First-principles data

formula  symmetry  case  functional  {203} Wulff area fraction [%]
O3 Pt1 Sr1  Pbca, orthorhombic  face: (2 0 3)  DFT (r2SCAN)  0.0